First-principles data

## α-Al₂O₃ (#167), Nb_{Al} defect, q = -1, 3 unpaired spins
r2SCAN results
displacement of Nb from the lattice site: 0.04 Å

## diamond cubic Si, Nb_{Si} defect, net charge +1, off-centre Nb in the optimised geometry
r2SCAN results
displacement of Nb from the lattice site: 0.87 Å